Compound	Space group	Case	Functional	Remark	Result
gas-phase dissociative ionization e⁻ + InMe2(nPr) → InMe2⁺ + nPr + 2 e⁻	-	-	B2GP-PLYP-D3(BJ)//ωB97X-D3(BJ)	not checked against measurements	minimum energy thermochemically required for the reaction at 0 K 8.27 eV
low-density non-crystalline InGaZnO4 (mass density 5.53 g/cm³)	-	O atom (bonded to 1 In and 2 Ga; 3.46 Å from the defect) at an O vacancy holding one H (charge -1; as H on metal; the missing O was bonded to 4 In; nearest metals In at 1.9 Å, In at 2.0 Å, In at 2.5 Å, In at 2.7 Å and Ga at 3.6 Å)	HSE06 on r²SCAN geometries	such values missed their lab check; a learned potential made the glass; metals trap two of the electrons, and in HSE06 such forms are almost never as stable as charge +1; includes a lasting rearrangement of the glass	C_Q(¹⁷O) 6.08 MHz
β-Si3N4(0001) with 6.0 NH2 and 6.0 NH per nm²	-	etch step (*N)2SiF2 + MeOH(g) → (*N)SiF2(OCH3) + *NH (MeOH breaking the Si-N back bond; once the site has reacted with 1 HF; the site also has a dative bond to *NH2), 1.50 nm² cell	r²SCAN+rVV10	not checked against measurements	reactant adsorption energy (negative if bound) -0.62 eV
gaseous Rh(C2H4)(CO)⁺	-	singlet, cation of: carbonyl(ethylene)rhodium	PBE0-D3(BJ)//ωB97X-D3(BJ)	a ground state's spin is unsure	singlet–triplet splitting ΔEST (triplet minus singlet, no ZPE) 0.24 eV
isolated neutral Ni–Ba atom pair	-	lowest state found, referenced to the free atoms	scalar-relativistic r²SCAN	not checked against measurements	two-body interaction energy at 1.3 Å separation 32.77 eV; two-body interaction energy at 1.4 Å separation 19.30 eV; two-body interaction energy at 1.5 Å separation 10.73 eV; two-body interaction energy at 1.6 Å separation 5.293 eV; two-body interaction energy at 1.8 Å separation -0.154 eV; two-body interaction energy at 2 Å separation -2.040 eV
the rock-salt TiN(001) / CsCl-type RuAl(110) junction	-	listed from the bottom up, matched at 4:3 surface cells, strained by up to 2.9%, each crystal's close-packed rows turned from the last one's by 11°	RPBE	the same calculation in r2SCAN missed its lab check; an idealized interface	Wad (RuAl on TiN) 1.54 J/m²
the gas-phase dissociative ionization e⁻ + In(iPr-fmd)2 → In(iPr-fmd) + iPr-fmd⁺ (rearranged) + 2 e⁻	-	iPr-fmd: N,N'-diisopropylformamidinato	r²SCAN-D4//ωB97X-D3(BJ)	not checked against measurements	minimum energy thermochemically required for the reaction at 0 K 7.34 eV
amorphous Al2O3 with 7.2 OH per nm²	-	reaction [C6H5O]* + MoCl5 → Cl* + [C6H5O]MoCl4 at a full inhibitor layer of phenol (bound by phenol + OH* → C6H5O* + H2O; 3.6 per nm²), 1.11 nm² cell, gas at 10 Pa	transition-state theory on r²SCAN+rVV10	not checked against measurements; from a constrained structure, not a true saddle; one patch of a glass that a learned potential made; the constraint may raise the top; the products lie above the transition state; the slab has a lower form; with estimated vibrations	Arrhenius activation energy Ea with the adsorbed state as initial state, T = 400 °C 0.87 eV; log10 of the attempt frequency for reaction from the adsorbed state in s⁻¹ at 400 °C 10.3; log k (base 10, k in s⁻¹) for the surface reaction from the adsorbed state at 400 °C 3.8; log10 of the reactive uptake coefficient at 400 °C -8.7
NH3 adsorbed on IrSi(011) with Si termination (axes b < a < c)	-	A = 1.57 nm²	RPBE//rev-vdW-DF2	not checked against measurements	mean adsorption energy per adsorbate at 0.6 per nm² (negative values mean binding) -0.83 eV; mean adsorption energy per adsorbate at 2.5 per nm² (negative values mean binding) -0.65 eV; mean adsorption energy per adsorbate at 3.8 per nm² (negative values mean binding) -0.43 eV
H-transfer step from adsorbed MoHOF3 to the Mo(110) surface, MoHOF3* → MoOF3* + H*	-	-	harmonic transition-state theory on RPBE//rev-vdW-DF2	-	200 °C forward rate constant, log10(k/s⁻¹) 10.6; 300 °C forward rate constant, log10(k/s⁻¹) 11.1; 400 °C forward rate constant, log10(k/s⁻¹) 11.5; 300 °C reverse rate constant per site at unit coverages, log10(k/s⁻¹) 2.9
Mg-doped layered hexagonal ZnO (75% of cation sites, layers held flat)	-	relaxed lattice parameters and positions (zero stress), one Mg36Zn12O48 SQS, no configurational averaging	r²SCAN+rVV10	-	volume per cation 21.99 Å³; c/a ratio 1.219
gaseous PbEt2	-	-	PBE0-D3(BJ)	-	coordination bond length Pb-C, central atom to ligand 2.288 Å; IAO net atomic charge on the central lead atom 0.58 e; Bader charge of the central Pb atom 0.75 e
alpha-quartz silicon(IV) oxide	P3221, #154	boron–copper defect pair (B_Si–Cu_i), +1 charge state, S = 1/2, symmetry close to C1	DD-PBE0 on HSE06 geometries	-	sum of B atomic spin populations 0.00 electrons; sum of Cu atomic spin populations 0.84 electrons; sum of O atomic spin populations 0.16 electrons; sum of Si atomic spin populations 0.00 electrons
surface decomposition of SiCl4* to SiCl3* + Cl* on the Si termination of TiSi2(111) in the C54 phase	-	-	optB88-vdW//rev-vdW-DF2	the same calculation in rev-vdW-DF2 missed its lab check	ETS − EIS, with the adsorbed reactant as initial state 0.66 eV; energy of the activated complex relative to the reactant in the gas phase 0.17 eV
gaseous AsF5⁺	-	doublet, in loosely held pieces, cation of: arsenic pentafluoride	ωB97X-D3(BJ)	-	ZPE 0.316 eV; lowest harmonic vibrational frequency 16 cm^-1; ω_max (harmonic) 912 cm^-1
second transition state in the aqueous cleavage of the Si-O bond of Si(OH)3-OZr(OH)3 (a cluster model of a silicate of Zr) by water	-	3 further explicit waters, in pure water, associative path; at this point: Si-O breaks	ωB97M-V/SMD//B3LYP-D4	-	WBI of the Si–O bond to the leaving group 0.24; IAO net charge q(Si) of the central atom 1.89 e; IAO charge on the leaving O -0.84 e